crystal & space group & functional & remark & result \\
\hline
LiH$_4$N$_3$C$_3$O$_4$ & #2 & PBE+D3(BJ) & - & cell volume per atom 9.2 Å³ per atom \\
GeSc$_2$Te$_2$S$_2$ & #119 & DFT-LDA & doubtful: the cell and its end members may not have kept one structure & GeSc$_2$Te$_4$–GeSc$_2$S$_4$ mixing energy (I$\bar{4}$m2 endmembers as reference) 124.3 meV atom⁻¹ \\